DFT results

With DFT (PBEsol), we obtain for anatase TiO2:Sb,N (1 Sb replacing Ti, 1 N replacing O, 8-formula-unit cell) (lowest arrangement found, stress-free, space group Cm, the ideal anatase cell's axes a ≤ b) (remark: not checked against measurements; includes local shifts around the defects) an average polar displacement of Ti along a of 0.000 Å, an average polar displacement of Ti along b of 0.001 Å, an average c-axis polar displacement of titanium atoms of 0.017 Å and an ionic dipole moment per unit volume from formal charges of 3.0 μC/cm².

Calculations on the reaction Ti(NMe2)4 → Ti(NMe2)3* + NMe2* (dissociative adsorption) on (2×1) oxygen-covered Mo(110) surface at half-monolayer coverage in threefold sites (1.12 nm² cell) with r2SCAN+rVV10 yield a net charge of the reacting Mo atom from Bader analysis of the transition state of 0.69 e, a net charge of the reacting O atom from Bader analysis of the transition state of -1.20 e, a net charge of the reacting Ti atom from Bader analysis of the transition state of 2.13 e and a net charge of the reacting N atom from Bader analysis of the transition state of -1.18 e.

With r2SCAN meta-GGA, we obtain for the Frank partial of vacancy type in GaSb (F-43m) (Burgers vector 1/3⟨111⟩, line along ⟨110⟩, fault plane (111), lowest core structure found, dipole array with cores 18 Å apart) (remark: not checked against measurements; a split core, whose energy depends on the cell) an Ec at r0 = b, Ga/Sb core average of 0.506 eV/Å and a total energy per unit length of dislocation line, E_core + Eel + ESF, Ga/Sb core average of 0.697 eV/Å.

With RPBE//rev-vdW-DF2, we obtain for O2 adsorbed on Ru(0001) precovered with 1.3 dmpd per nm² (1.59 nm² cell, dmpd: 2,4-dimethylpentadienyl) (remark: the same calculation in rev-vdW-DF2 missed its lab check on clean surfaces; an adsorbed state may be short-lived; only a state on top of the layer, and a chemisorbed one may have been missed) an adsorption energy E_ads (negative = bound) of -0.04 eV.

Calculations on a C atom (in C6H18N3Sn; bonded to 3 H and N; one of 6 alike) of reacted Sn(NMe2)4 (split into C6H18N3Sn (on Si) and C2H6N (on Si)) on clean Si(100)-p(2×2) with buckled dimers (coverage 0.85 per nm²) with HSE06 ΔSCF on r2SCAN+rVV10 geometries (remark: its lab check passed, but had no case like this; other products may be lower) yield a C 1s binding energy (referenced to the vacuum level of the adsorbate-free surface, calibrated to one measured line) of 290.83 eV.

Calculations on a surface Al atom (bonded to 6 Ru and 3 Al, and to O of the adsorbate; 0.1 Å above the adsorbate-free surface's top heavy atom) beside intact adsorbed SO2 on bare, unpassivated (110) RuAl (coverage 1.00 per nm²) with RPBE ΔSCF on r2SCAN+rVV10 geometries (remark: its lab check passed, but had no case like this) yield an aluminum 2p3/2 core-electron binding energy shift (ΔCEBE) from the same level in the substrate of 0.66 eV.

Calculations on Si3N4/Si(001) interface with a nearby nitrogen vacancy (1.6 Å into the amorphous Si3N4 from interface 2, at a site bonded to 3 Si, Fermi level at the VBM of Si, against N2 molecules) with HSE06 hybrid DFT (remark: one site in one model; not checked against measurements) yield an E^f (q = +1) of 1.64 eV, an E^f (q = 0) of 3.74 eV and an E^f (q = -1) of 5.57 eV.

With harmonic transition-state theory on optB88-vdW//rev-vdW-DF2, we obtain for the reaction SiH2Cl* → SiH2* + Cl* on Si-terminated TaSi2(10-12) (remark: the same calculation in rev-vdW-DF2 missed its lab check on barriers) a log10 of the rate constant of the forward reaction in s⁻¹ at 200 °C of 10.7, a log10 of the rate constant of the forward reaction in s⁻¹ at 300 °C of 11.1, a log10 of the rate constant of the forward reaction in s⁻¹ at 400 °C of 11.3 and a log10 of the reverse reaction rate per site in s⁻¹ at unit coverages and 300 °C of 7.2.

Calculations on gaseous Ga2(C7H10F6NO2)2(Me)4 (C7H10F6NO2 has SMILES COCCNCC([O-])(C(F)(F)F)C(F)(F)F) (from the crystal with space group P21/c, 2 formula units per primitive cell, hypothetical packing copied from the In analogue) with rev-vdW-DF2 (remark: the molecule's bonds changed as the crystal relaxed, so its structure may be wrong) yield a total dipole moment of 3.36 D, an average Ga–O bond length of 2.222 Å, an average Ga–C bond length of 1.972 Å and an average Ga–N bond length of 2.258 Å.

With PBEsol ΔSCF on HSE06 geometries, we obtain for an Al atom (bonded to 4 O at 1.76 to 1.91 Å and 1 F at 2.02 Å; bonded to the added F; 2.0 Å into the amorphous Al2O3 from the interface) at an O vacancy with added F (charge +1; 0.3 Å into the amorphous Al2O3 from the interface) in a stack of non-crystalline Al2O3 layer over a non-crystalline SiO2 underlayer (remark: atoms' shifts narrowly missed their lab check; one small model of the interface; includes a wider rearrangement of the stack; the frozen core made Al's shifts 12% off in test molecules) an aluminum 2p binding energy minus its average over the interior of the amorphous Al2O3 lacking the defect of 0.93 eV, an initial-state contribution to the Al 2p core-level shift relative to the mean line position inside defect-free amorphous Al2O3 of 0.85 eV and an Al 2p CLS, screening part (ref. mean line inside defect-free a-Al2O3) of 0.08 eV.

Calculations on the gas-phase dissociation Hf(NH2)2(NMe2)2 → Hf(NH2)2(NMe2) + NMe2 with PBE0-D3(BJ)//ωB97X-D3(BJ) (remark: not checked against measurements) yield a 0 K bond dissociation energy of 3.88 eV.

With HSE06 on r2SCAN geometries, we obtain for a Zn atom (bonded to 4 O; 3.50 Å from the defect) at an O vacancy holding one H (charge +1; as H on metal; the missing O was bonded to 4 In; nearest metals In at 1.9 Å, In at 2.2 Å, In at 2.5 Å, Zn at 2.9 Å and In at 2.9 Å) in indium zinc oxide (amorphous, 1 In per 2 Zn) (remark: such values missed their lab check; a learned potential made the glass) a ⁶⁷Zn C_Q of -15.5 MHz.